First-principles data

Compound, Symmetry, Case, Theory, Remark, Result
polar Pca2₁ HfO2 containing Mg on 3.12% of cation sites together with compensating O-site vacancies on 1.56% of O sites, -, "(111) film at -2% biaxial strain, one quasi-random Hf31MgO63 cell, uniform polarization reversal with the polar and spacer layers swapping roles", PBEsol, the same calculation in r2SCAN+rVV10 missed its lab check; real films switch at far lower fields, "E_c (intrinsic, max. path slope, forward) 13.0 MV/cm; E_c,int from the path's maximum slope, backward direction 8.3 MV/cm"
zincblende GaP, -, "C on the Ga site, charge +1, no free-carrier scattering, 1e20 defects/cm³", r2SCAN + T-matrix and Boltzmann transport, this method missed its lab check on dopants that give free carriers, lattice thermal conductivity at room temperature with defect scattering from the mass difference only 71.1 W/(m·K)
ZrN, Fm-3m, interstitial Ag, optB86b-vdW on r2SCAN geometries, not checked against measurements; it pushes an atom of N off its site, solution energy of Ag relative to bulk Ag 10.18 eV
the gas-phase dissociative ionization e⁻ + As(O)H → AsO⁺ + H + 2 e⁻, -, -, CCSD(T)//ωB97X-D3(BJ), not checked against measurements, minimum energy thermochemically required for the reaction at 0 K 10.77 eV
Al(CH3CH(CH3)O)I2/γ-TiAl(110) (Al termination), -, -, rev-vdW-DF2, "this method missed its lab check on binding energies; some starts fell apart, so it may be short-lived", harmonic free energy of adsorption at 10 Pa and 200 °C -1.33 eV; harmonic free energy of adsorption at 10 Pa and 300 °C -1.03 eV; harmonic free energy of adsorption at 10 Pa and 400 °C -0.73 eV
"fluorite CoSi2(211) with a flat, clean surface", -, primitive surface cell, r2SCAN, -, relaxation of the surface layer spacing d_12 (positive if it expands) -12.3 %
HfO2 on Si(110) with an interfacial SiO2 layer, -, "O atom (bonded to 1 H at 0.97 Å, 1 Si at 1.71 Å and 1 Hf at 2.17 Å; bonded to the added H; 1.4 Å into the amorphous SiO2 from the SiO2/HfO2 interface nearest the channel's lower face) at interstitial H (charge +1; 1.5 Å into the amorphous SiO2 from the SiO2/HfO2 interface nearest the channel's lower face) in a stack", HSE06 ΔSCF, atoms' shifts narrowly missed their lab check; one small model of the interface, "E_B(O 1s, with defect) − E_B(O 1s, same atom without defect) 3.84 eV"
antiphase boundary on (1 1 0) with displacement vector 1/2[1 -1 0] in L12 Al3Li, -, -, r2SCAN, not checked against measurements, antiphase boundary energy 0.140 J/m2